First-principles data

formula; symmetry; system; method; remark; result
alpha-Al2O3; -; nearest-neighbor Zr_Al–Zr_Al pair, charge +1, spin 1/2, about D3 symmetry, nucleus: O with 3 Al at 1.85 to 2.00 Å and 1 Zr at 2.02 Å, 2.02 Å from the atom with the most spin, mean of 6 alike; DD-PBE0 on HSE06 geometries; -; "isotropic ¹⁷O hyperfine coupling a -2.13 MHz; axial ¹⁷O hyperfine coupling b (A∥ = a + 2b) -2.02 MHz; net spin on the atom (in its Voronoi cell) 0.017 electrons"
amorphous phase of In-Ga-Zn-O with 1:3:6 cation stoichiometry; -; O atom (bonded to 1 In and 3 Zn at 1.92 to 2.21 Å), defect-free, melt-quenched sample 5; r2SCAN with semicore states; "such values missed their lab check; a learned potential made the glass"; quadrupole coupling C_Q of ¹⁷O 1.86 MHz
germanium (100)-(2×1) surface passivated with one SH and one H per dimer, SH groups in a line on one side of the dimer row; -; reaction S-H* + InMe3 → S-InMe2* + CH4 (first ligand exchange), periodic surface cell, 1.28 nm²; ωB97M-V//r2SCAN+rVV10 with a CCSD(T) cluster correction; not checked against measurements; "adsorption energy before reaction (negative if bound) -0.76 eV; reaction energy (from the separated reactants to the separated products) -2.11 eV; reaction energy (from the separated reactants to the adsorbed products, before desorption) -2.29 eV; desorption energy of the gaseous product 0.19 eV"
tantalum boride TaB2; P6/mmm; Ga_Ta defect; optB86b-vdW on r2SCAN geometries; not checked against measurements; solution energy (against bulk Ga and bulk Ta) 3.98 eV
bare RuAl(110); -; ordered monolayer of the thiol C4H10S (R-SH → RS* + ½ H2, R = butyl), 3.99 molecules per nm², 1 per cell; optB88-vdW on rev-vdW-DF2 geometries; "not checked against measurements; r2SCAN+rVV10's magnetism here may be an artefact; noisy by about 0.05 eV"; work function of the uncoated surface 4.92 eV
Ruddlesden–Popper (RP) compound Ca4Hf3O10; -; (001) layer, +2% equibiaxial strain, P21/c monodomain, Ruddlesden-Popper aristotype axes a ≤ b, constant-strain conditions at 0 K; PBEsol; "not checked against measurements; the Ruddlesden-Popper cell can't hold tilts that may lower it"; "permittivity between fields of ±1 MV/cm (normal to the film) 21.3; polarization induced by 1 MV/cm (normal to the film) 1.80 μC/cm²; energy density stored at 1 MV/cm (normal to the film) 0.90 J/cm³"
single Pb atom on freestanding monolayer 1H-MoSe2 with a V_Mo defect; -; transition-state structure for through-plane migration across the sheet; r2SCAN+rVV10; -; "distance from the sheet's mid-plane 1.76 Å; Bader charge of Pb 0.90 e; Hirshfeld moment of Pb 0.05 μB; net spin moment 2 μB; shortest Pb-Se distance 2.59 Å; deformation energy of the sheet 1.82 eV"
protonolysis channel of the gas-phase RuF5 + (CH3)3CNH2 reaction leading to Ru((CH3)3CNH)F4 + HF; -; -; transition-state theory with Eckart tunneling on PW6B95-D3(BJ)//ωB97X-D3(BJ); "the same calculation in ωB97M-V missed its lab check on rates; in ωB97M-V at 300 °C it's limited by collisions, so only an upper bound; needs a change of spin, so may be far slower; overstated, as the saddle lies below the reactants"; "log10 of the rate constant in cm³ molecule⁻¹ s⁻¹ (100 °C, quartet path, high-pressure limit) -9.5; log10 of the rate constant in cm³ molecule⁻¹ s⁻¹ (200 °C, quartet path, high-pressure limit) -9.5; log10 of the rate constant in cm³ molecule⁻¹ s⁻¹ (300 °C, quartet path, high-pressure limit) -9.4; log10 of the rate constant in cm³ molecule⁻¹ s⁻¹ (400 °C, quartet path, high-pressure limit) -9.4"